Simulation summary

orthorhombic Cu1 Pd2 Zr3 (space group Cmmm)
functional: r²SCAN
crystal density: 8.388 g/cm^3
average distance from each atom to its closest neighbor: 2.848 Å
cell parameter a: 4.563 Å
lattice constant b: 13.78 Å
c-axis lattice parameter: 3.463 Å
mean distance between the palladium site and the 8 closest atoms: 2.882 Å